Simulation summary

Ge$_{3}$Sb$_{4}$ (R-3m) by r²SCAN+rVV10 => formation energy per atom 0.09 eV atom⁻¹
LuYMn$_{4}$ (I-4m2) by DFT-PBEsol => formation energy per atom 0.09 eV atom⁻¹